Computed values

Calculations on a defect pair of a fluorine interstitial defect and a substitutional gold dopant in diamond cubic Si (in its lowest form at each charge) with DD-r2SCAN (remark: the spin is unsure) yield a relaxation volume in charge state 0 of 16.1 Å3, a minimum dE_f/dε over defect orientations for biaxial tensile strain in the (001) plane, charge state 0 of -130 meV/%, a largest (most positive or least negative) strain derivative of the formation energy among defect orientations, (001) biaxial tension, q = 0 of -119 meV/%, a strain derivative of the defect formation energy for uniaxial stress along [110] (tensile strain positive), charge state 0, minimum over defect orientations of -113 meV/% and a strain sensitivity of the defect formation energy under [110] uniaxial tensile stress, signed maximum over orientations (q = 0) of -10 meV/%. With DFT-r2SCAN, we obtain for vacancy-assisted vanadium migration in hexagonal NbB2 (P6/mmm) (on Nb's site, paired with a vacancy of Nb) (remark: not checked against measurements; the ideal crystal is unstable in this method) an impurity–vacancy binding energy (positive if attractive) of -0.01 eV. Calculations on a defect pair of nitrogen at the oxygen position and hafnium at the aluminum position in θ-Al2O3 (in its lowest form at each charge) with DD-r2SCAN (remark: not checked against measurements) yield a lowest principal value of the defect elastic dipole, q = -2, Fermi energy at the valence-band maximum (expansion positive) of 18.0 eV, a P2 (principal elastic dipole components ordered P1 ≤ P2 ≤ P3, positive = expansive), q = -2, EF = E_VBM of 22.1 eV and a largest elastic dipole eigenvalue at charge -2, Fermi energy at the valence-band maximum (positive if the lattice expands) of 24.6 eV. With ωB97M-V/C-PCM//B3LYP-D4, we obtain for Si–Si bond cleavage by water in the Si cluster model SiH(SiH3)2-SiH3 in the aqueous phase (4 further explicit waters, in pure water, direct path with no adduct) (remark: this method missed its lab check) a Gibbs free energy of the reactant complex relative to the separated reactants at 25 °C of 31.4 kJ/mol, a Gibbs energy of the transition state relative to the separated reactants (Si-O forming, Si-Si breaking and H transfer, 25 °C) of 160.3 kJ/mol and a relative free energy of the product complex (PC) at 25 °C, with the sum of the isolated reactants set to zero of -27.5 kJ/mol. With HSE06 on r2SCAN geometries, we obtain for an In atom (with a share of the trapped electrons; neighbours O at 2.15, 2.21 and 2.22 Å; nearest metal Ga at 2.69 Å; 3.52 Å from the defect) at interstitial H (charge -1; as a hydroxyl; nearest metals Ga at 2.6 Å, Ga at 2.6 Å, In at 2.6 Å, Ga at 2.6 Å and In at 2.7 Å) in amorphous In-Ga-Zn oxide (In:Ga:Zn = 3:2:1) (remark: such values missed their lab check, which had only other elements; a learned potential made the glass; it may ionize in a larger cell; metals trap two of the electrons, and in HSE06 such forms are almost never as stable as charge +1) an indium-115 quadrupolar coupling C_Q of -220 MHz and an electric field gradient asymmetry parameter of 0.59. With rev-vdW-DF2, we obtain for the reaction Ir(cod)Cp(g) + 67/2 N2O(g) → Ir(s) + 12 CO2(g) + CO(g) + 67/2 N2(g) + 17/2 H2O(g) (cod: 1,5-cyclooctadiene) (remark: this method missed its lab check, putting depositions too far uphill) an electronic reaction energy ΔEr of -78.30 eV, a ΔG_rxn (200 °C, each gas at 1 bar) of -94.89 eV, a ΔG_rxn (300 °C, each gas at 1 bar) of -98.02 eV and a ΔG_rxn (400 °C, each gas at 1 bar) of -101.21 eV. Calculations on Al(N(CH3)2)3(a) + ZrF4(a) → Al(N(CH3)2)3F(a) + ZrF3(a) on Al-terminated D023-ZrAl3 (110) with optB88-vdW//rev-vdW-DF2 (remark: this method puts whole depositions too far uphill) yield a reaction energy at infinite separation of the adsorbed species of 0.88 eV. With DFT-r2SCAN, we obtain for a symmetric Σ9 (221)[1-10] tilt boundary with Mo-for-Al substitution in NiAl (CsCl prototype) (1.35 solute atoms per nm²) (remark: a lower structure may exist) a d_min(Mo-Ni) of 2.47 Å, a d_min(Mo-Al) of 2.65 Å, a net atomic charge of the Mo solute from Bader analysis of 0.16 e and a grain boundary expansion relative to the clean boundary, measured along the boundary normal of -0.01 Å. Calculations on a knocked-on carbon atom in hexagonal SiC (P63mc) (4H polytype, on one of the polytype's inequivalent sites, bonded to 4 Si, 192-atom cell at 0 K, kicked about 3° off [0001], 68° from pointing at a bonded neighbour, on a line that passes 0.2 Å from the Si atom 3.1 Å ahead, one trajectory after a recoil of 97.2 eV) with PBEsol on r2SCAN geometries (remark: not checked against measurements) yield a stored energy E_stored of the displacement damage after structural relaxation of 16.22 eV. With r2SCAN+rVV10//rev-vdW-DF2, we obtain for SiCl3CH3 on the Ni/Si-terminated NiSi(010) surface (b < a < c setting) (remark: the same calculation in rev-vdW-DF2 missed its lab check) an adsorption energy (negative values indicate binding) of -0.49 eV and a formation energy w.r.t. CH4(g) + SiH4(g) + HCl(g) + H2(g) of -2.98 eV. With r2SCAN molecular dynamics, we obtain for one impact of a neutral 25 eV He atom on structurally rearranged model of a-Si3N4 with F and NH species (incident along the normal, on a line that passes 1.77 Å from H 0.7 Å above the top and 1.30 Å from N at the top, slab at 0 K, depths below the host's highest atom, negative above it) (remark: one trajectory, not a mean; a learned potential made the glass) an instantaneous depth of the bombarding particle 11.9 fs into the trajectory of 0.72 Å, an instantaneous depth of the bombarding particle 13.1 fs into the trajectory of 0.90 Å, an instantaneous depth of the bombarding particle 27.5 fs into the trajectory of 2.05 Å, an instantaneous depth of the bombarding particle 42.1 fs into the trajectory of 0.83 Å, an instantaneous depth of the bombarding particle 55 fs into the trajectory of -0.43 Å and an instantaneous depth of the bombarding particle 70.4 fs into the trajectory of -2.41 Å. Calculations on a defect pair of a hydrogen interstitial defect and silver at the zinc position in wurtzite ZnO (charge +1, spin 1/2, about Cs symmetry, nucleus: O with 4 Zn at 1.96 to 2.04 Å, 3.09 Å from the atom with the most spin) with DD-PBE0 on HSE06 geometries (remark: sensitive to the k-mesh) yield an isotropic hyperfine interaction with the oxygen-17 nucleus of -8.76 MHz, a ¹⁷O anisotropic HFCC A_aniso (A∥ = A_iso + 2A_aniso) of -2.19 MHz, a ¹⁷O quadrupole coupling constant of 0.39 MHz and a Voronoi atomic spin population ρ of 0.013 electrons.